Ta2V2CN3 (P3m1, trigonal) was studied in PBEsol, where its bulk modulus B_0 equals 336 GPa.

ordered Sc0.5In0.5N (Pmmm, orthorhombic) was studied in PBEsol, where its bulk modulus B_0 equals 196 GPa.

Within PBEsol, Mo4Pt3Ag (Cmm2, orthorhombic) is found to have a bulk modulus B_0 of 278 GPa.

BaN2 (I4/mmm) was studied in PBEsol, where its bulk modulus B_0 equals 66 GPa.

BaSrNb2O6 (Fm-3m, cubic) was studied in MACE-MPA-0 (machine-learned potential), where its bulk modulus B_0 equals 163 GPa.

Within PBEsol, CsRbLi4Cl6 (C2/m, monoclinic) is found to have a bulk modulus B_0 of 24 GPa.

Within PBEsol, AgSr2LaSe4 (P2/m) is found to have a bulk modulus B_0 of 52 GPa.

Within MACE-MPA-0 (machine-learned potential), Hf3Mg2 (R-3m) is found to have a bulk modulus B_0 of 80 GPa.

Within PET-MAD-S 1.6+D3(BJ) (machine-learned potential), Cs2Rb2OAt2 (I4/mmm) is found to have a bulk modulus B_0 of 10 GPa.

Within PBEsol, Au3B2 (R-3c) is found to have a bulk modulus B_0 of 178 GPa.

IrSbTe (Pca2_1, orthorhombic) was studied in PBEsol, where its bulk modulus B_0 equals 139 GPa.

LiY2Ag (P4/mmm, tetragonal) was studied in HSE06, where its bulk modulus B_0 equals 45 GPa.

TaNb5 (Cmmm, orthorhombic) was studied in r2SCAN, where its bulk modulus B_0 equals 180 GPa.

GePbCSn (P-4m2, tetragonal) was studied in MACE-MPA-0 (machine-learned potential), where its bulk modulus B_0 equals 58 GPa.

Within MACE-MPA-0+D3(BJ) (machine-learned potential), BaPbHfZrO6 (Cm, monoclinic) is found to have a bulk modulus B_0 of 142 GPa.

Within PET-OMat-S (machine-learned potential), NaAg3Sr2S4 (Cm, monoclinic) is found to have a bulk modulus B_0 of 48 GPa.